{"formula": "InGa3P4", "sg": "Amm2", "case": "in the InGa3As4 lattice", "xc": "HSE06", "calculated energy gap [eV]": 1.3}
{"formula": "CdAlGaSe2Te2", "sg": "C2", "xc": "PBEsol", "hole effective mass mh* harmonically averaged over directions [m0]": 0.259, "GH [GPa]": 18.44, "modulus of elasticity (Hill average) [GPa]": 46.79, "νH": 0.269, "longitudinal sound velocity vl (polycrystalline) [km s⁻¹]": 3.355}
{"formula": "YFCl2", "sg": "C2/c", "xc": "rev-vdW-DF2", "ΔEf [eV per atom]": -3.1}
{"formula": "Sr2LaFeRu2O9", "sg": "P-3m1", "xc": "PBEsol", "N(E) within ~0.4 eV of EF [states/eV per atom]": 0.373, "spin polarisation near the Fermi level [%]": 0.70, "GH [GPa]": 82.65, "modulus of elasticity (Hill average) [GPa]": 215.6, "C11 [GPa]": 292.3, "C12 [GPa]": 124.7}
{"formula": "CoAgInSe3", "sg": "Cm", "xc": "HSE06", "remark": "not the ground state", "D_calc [g cm⁻³]": 5.465, "mean NN distance [Å]": 2.498, "unit-cell edge length a [Å]": 13.91, "unit-cell edge length b [Å]": 4.176, "length of lattice vector c [Å]": 6.005, "angle between the a and c axes of the conventional cell [degrees]": 115.4}
{"formula": "MgScTi", "sg": "P4/nmm", "xc": "PBEsol", "N(E) within ~0.2 eV of EF [states/eV per atom]": 1.205, "GH [GPa]": 32.99, "modulus of elasticity (Hill average) [GPa]": 83.89, "C11 [GPa]": 119.6, "C12 [GPa]": 11.75, "C13 [GPa]": 50.29}
{"formula": "kesterite-type Cu2ZnSnSe4", "case": "under an applied pressure of 3 GPa", "experimental value": "Cu2ZnSnSe4 (tetragonal, I-4) at ambient pressure: band gap 1.0 eV", "xc": "GW (G0W0 from r2SCAN)", "calculated energy gap [eV]": 0.4}
{"formula": "AlSiS3", "sg": "P-31m", "xc": "r2SCAN+D4", "calculated minimum direct energy gap [eV]": 2.704}
{"formula": "ZnIn2Te4", "sg": "R3m", "xc": "SevenNet-l3i5+D3(BJ) (machine-learned potential)", "mean atomic volume [Å³/atom]": 32}
{"formula": "CaAl2Bi2", "sg": "R-3m", "xc": "LDA", "mean atomic volume [Å³/atom]": 29}
{"formula": "HfPdCuSi2", "sg": "I-4m2", "xc": "r2SCAN+SOC", "N(E) within ~0.2 eV of EF [states/eV per atom]": 0.253}
{"formula": "CaPdSn", "sg": "P4/nmm", "xc": "HSE06", "mean atomic volume [Å³/atom]": 25}
{"formula": "CaLaZnIn", "sg": "F-43m", "xc": "MACE-MPA-0 (machine-learned potential)", "wavenumber of the lowest-lying optical phonon at the Brillouin zone centre (negative if imaginary) [cm⁻¹]": 70.99}
{"formula": "BaSnHgO2Cl2", "sg": "Cm", "xc": "r2SCAN", "bulk modulus K [GPa]": 33}
{"formula": "MnPtF6", "sg": "R-3", "case": "+1% uniaxial strain along [11-20]", "xc": "PBEsol", "net magnetic moment μ [μB per atom]": 0.0}
{"formula": "Cu3AsTe2Se2", "sg": "C2", "case": "uniaxial [001] strain of +3%", "xc": "r2SCAN", "mean atomic volume [Å³/atom]": 24}